Simulation summary

formula, symmetry, system, functional, remark, result
gas-phase silylation Cu(P(CH3)3)Cp + SiH4 → Cu(P(CH3)3)(SiH3) + CpH, -, -, transition-state theory with Eckart tunneling on PW6B95-D3(BJ)//ωB97X-D3(BJ), not checked against measurements, "log10 of the rate constant in cm³ molecule⁻¹ s⁻¹ (100 °C, high-pressure limit) -29.7; log10 of the rate constant in cm³ molecule⁻¹ s⁻¹ (200 °C, high-pressure limit) -26.3; log10 of the rate constant in cm³ molecule⁻¹ s⁻¹ (300 °C, high-pressure limit) -24.0; log10 of the rate constant in cm³ molecule⁻¹ s⁻¹ (400 °C, high-pressure limit) -22.4"
"hydroxylated monoclinic ZrO2(-111), with 4.5 bridging OH per nm², after replacing 0.8 OH per nm² by Cl", -, 1.33 nm² cell, r²SCAN+rVV10, -, mean Bader charge before the modification (surface Zr bonded to 1 Cl of the added atoms) 2.67 e; mean Bader charge after the modification (surface Zr bonded to 1 Cl of the added atoms) 2.64 e; mean length of the intact back bonds to O before the modification (surface Zr bonded to 1 Cl of the added atoms) 2.177 Å; mean length of the intact back bonds to O after the modification (surface Zr bonded to 1 Cl of the added atoms) 2.163 Å
technetium–tungsten neutral-atom pair in isolation, -, best candidate found for the electronic ground state, scalar-relativistic r²SCAN, -, highest occupied orbital energy (0.35 Å apart) -4.06 eV; highest occupied orbital energy (0.4 Å apart) -3.33 eV; highest occupied orbital energy (0.45 Å apart) -2.89 eV; highest occupied orbital energy (0.5 Å apart) -3.26 eV; highest occupied orbital energy (0.6 Å apart) -3.28 eV; highest occupied orbital energy (0.7 Å apart) -3.68 eV
Ir(CH2CHCH2) adsorbed on Ir(211), -, -, rev-vdW-DF2, this method missed its lab check, "formation energy (against Ir(s), CH4(g) and H2(g)) 1.52 eV"
reaction Ni(CO)* → Ni* + CO* on Ni-terminated δ-Ni2Si(100) (axes b < a < c), -, -, rev-vdW-DF2, this method puts whole depositions too far uphill, reaction energy (each species adsorbed separately) 0.04 eV
low-density a-InGaZnO4 (ρ = 5.24 g/cm³), -, "O atom (bonded to 2 In and 1 Zn; 3.57 Å from the defect) at an O vacancy (charge 0; the missing O was bonded to 1 In, 1 Ga and 1 Zn; nearest metals In at 1.4 Å, Ga at 1.4 Å, Zn at 2.6 Å, Zn at 3.4 Å and Zn at 3.5 Å)", DFT (r2SCAN), such values missed their lab check; a learned potential made the glass, quadrupole coupling C_Q of ¹⁷O 4.02 MHz; field-gradient asymmetry η 0.59
nickel disilicide, -, "B step edge (close-packed, triangular microfacet) on the (111) face, fluorite structure, unreconstructed, terrace ending in a whole Si-Ni-Si layer, one layer high, from the vicinal (110) surface with terraces 4.4 Å wide, third lowest-energy edge termination in PBEsol at midway chemical potentials, whose least coordinated atom is Si with 3 neighbours, with 1 more Si atom per period than the crystal and its terraces would have, for the Si atom with 3 neighbours within 2.80 Å", DFT (PBEsol), -, outward displacement from the bulk site (normal to the vicinal surface) -0.36 Å; mean change in its bond lengths from the bulk -2.7 %
amorphous In-Ga-Zn-O (In:Ga:Zn = 2:1:2), -, "O atom (bonded to 1 In, 1 Ga and 1 Zn at 1.85 to 2.17 Å), pristine, quenched model 3", r²SCAN with semicore states, such values missed their lab check; a learned potential made the glass, quadrupole coupling C_Q of ¹⁷O 4.64 MHz
cleavage of the NO–N bond in gas-phase N2O, -, parent molecule: nitrous oxide, PBE0-D3(BJ)//ωB97X-D3(BJ), not checked against measurements, bond dissociation energy at 0 K 5.11 eV
m-hafnium(IV) oxide, -, "Y_Hf, charge 0, spin 1/2, about C1 symmetry, nucleus: O with 3 Hf at 2.04 to 2.15 Å, 2.69 Å from the atom with the most spin", hybrid DFT (HSE06), "a lower, rearranged state exists", isotropic ¹⁷O hyperfine coupling a -1.60 MHz; axial ¹⁷O hyperfine coupling b (A∥ = a + 2b) -3.44 MHz; quadrupole coupling eQVzz/h of ¹⁷O -0.59 MHz; field-gradient asymmetry η 0.53; net spin on the atom (in its Voronoi cell) 0.017 electrons; net p spin on the atom (in its PAW sphere) 0.017 electrons
gas-phase dissociative ionization e⁻ + Te(OH)(OMe) → Te(OH)⁺ + OCH3 + 2 e⁻, -, -, B2GP-PLYP-D3(BJ)//ωB97X-D3(BJ), not checked against measurements, thermochemical threshold energy at 0 K 10.90 eV
the bcc Mo(001) / 3.4 O atoms per nm² / bcc Mo(001) junction, -, "listed from the bottom up, close-packed rows parallel", r²SCAN + Landauer transport, this method missed its lab check on sharp joins of pure metals; an idealized interface; it has moments that may be an artifact, specific resistance 0.346 fΩ m²; mean electron reflection probability 30.1 %; Landauer conductance per area 0.8694 ×10¹⁵ S/m²
the reaction AlHCl* → AlH* + Cl* on Al/Rh-terminated RhAl(110), -, -, RPBE//rev-vdW-DF2, this method puts whole depositions too far uphill; a bond is so stretched that an adsorbate may be little more than its pieces, reaction energy (each species adsorbed separately) 0.93 eV
free-standing wurtzite (P6_3mc) AlN(0001) slab with 6 cation layers, -, "2×2 periodicity, ion pairs adsorbed at 2 per 33 Å², OH⁻ on the positive side and H⁺ on the negative side", r²SCAN+rVV10, not checked against measurements; includes the effect of the field from its faces' net charge, excess stress per face along the cell's 6.20 Å edge (positive if tensile) -0.56 N/m; excess stress per face perpendicular to the cell's 6.20 Å edge (positive if tensile) -2.49 N/m; magnitude of the shear excess stress per face along the cell's 6.20 Å edge 0.11 N/m
"adsorption system of Mo(C6H6)2 on hydroxylated Al2O3(0001) (α phase), 15.3 bridging OH nm^-2", -, molecularly adsorbed at 0.73 per nm², r²SCAN+rVV10, -, shortest nonbonded distance from adsorbate H to surface O 2.28 Å; largest change in Mo-C bond length on adsorption 0.028 Å
one additional Cl atom incorporated in an amorphous MoN matrix, -, "in one cell, at the most stable site, with nearby atoms Mo 2.54, Mo 2.58, Mo 2.58, N 2.91 Å away, without zero-point energy", PBEsol on rescaled r²SCAN geometries, "not checked against measurements; a site's energy may be too low, if the glass itself settled; a most stable site has a host atom moved to another place, and a lower one may have been missed; a learned potential made the glass", "solution energy at the most stable site (per atom, from Cl2 gas) -1.67 eV"
gallium monoarsenide, #216, pure shear stress on the (110) plane in the [001] direction, DFT (r2SCAN), -, distance between the Ga-As neighbours that the load stretches most (at 17.5% shear strain) 2.591 Å; distance between the Ga-As neighbours that the load stretches most (at 21% shear strain) 2.630 Å; distance between the Ga-As neighbours that the load stretches most (at 24.5% shear strain) 2.672 Å; distance between the Ga-As neighbours that the load stretches most (at 28% shear strain) 2.723 Å; distance between the Ga-As neighbours that the load stretches most (at 31.5% shear strain) 2.798 Å; distance between the Ga-As neighbours that the load stretches most (at 33.2% shear strain) 2.841 Å
gas-phase reaction AuMe(PH3) → AuMe + PH3, -, -, ωB97M(2)//PBE0-D3(BJ), this method missed its lab check, bond dissociation enthalpy at 298 K 149.0 kJ/mol
gaseous PbH2, -, -, PBE0-D3(BJ), -, Pb-H distance (centre to ligand) 1.840 Å; intrinsic atomic orbital charge on the central Pb 0.32 e; Bader charge on the central Pb 0.74 e
monolayer MoS2 with Cl_S substitutions at a density of 8.6 nm⁻², -, surface unit cell of 1.40 nm², r²SCAN+rVV10, "a rebuilt layer, which a real surface needn't reach; from a provisional projection", mean Cl-Mo ICOHP (added Cl bonded to 3 Mo) -2.24 eV; mean Cl-Mo bond order ICOBI (added Cl bonded to 3 Mo) 0.32
gaseous GaH2⁻, -, "singlet, anion of: gallium dihydride", ωB97X-D3(BJ), -, zero-point energy 0.224 eV
inward diffusion of O at the Cu(111) surface, -, "2.0 O atoms/nm², from its most stable site up to 2.15 Å deep to that 2.15 to 4.3 Å deep", BEEF-vdW on rescaled rev-vdW-DF2 geometries, -, overall barrier (without zero-point energy) 1.04 eV
cubic boron nitride, -, "C_N, q = 0, S = 1/2, approximately C_3v symmetry", r²SCAN on HSE06 geometries, -, net spin on all the B atoms 0.19 electrons; net spin on all the C atoms 0.34 electrons; net spin on all the N atoms 0.48 electrons
aqueous [Ni(CH4N2O)(H2O)5]²⁺, -, "octahedral, triplet, ligand bound by 1 carbonyl O; ligand, in any protonation state: urea", ωB97M-V/SMD//B3LYP-D4 with no outer waters, -, intrinsic atomic orbital charge on Ni 1.41 e; intrinsic atomic orbital charge on the urea ligand 0.10 e; mean intrinsic atomic orbital charge per water ligand 0.10 e; intrinsic atomic orbital charge on the most positive H 0.438 e; spin population on Ni 1.78